Simulation summary

Ag1 Mg6 Rh1 (I4/mmm) was studied in PET-OMat-S (machine-learned potential), where its elastic tensor component C44 equals 47.88 GPa, its Poisson's ratio (Hill) equals 0.283, its longitudinal acoustic velocity (polycrystalline average) equals 4.757 km/s, its vt (polycrystal) equals 2.618 km/s and its Debye temperature (elastic) equals 322.9 K.